Calculated properties

3C-SiC (F-43m) with Ti on 6.25% of the C sites (3.0×10²¹ cm⁻³), periodic array of neutral dopants, at the undoped r2SCAN lattice, site symmetry 3m, no spin-orbit coupling by TASK on r²SCAN geometries (remark: not checked against measurements; the valence band edge is ill-defined) -> calculated mean energy of the third-lowest impurity band in the gap (above the valence band edge) 1.85 eV, calculated bottom of the third-lowest impurity band in the gap (above the valence band edge) 1.19 eV, calculated top of the third-lowest impurity band in the gap (above the valence band edge) 2.15 eV, filling of the third-lowest impurity band in the gap 100 %, share on Ti of the third-lowest impurity band in the gap 46 %, share on Ti's neighbors of the third-lowest impurity band in the gap 23 %